Simulation summary

Within LAK, TiTa₂ (P6₃/mmc) is found to have a DOS within ~0.4 eV of EF of 1.058 states/eV per atom.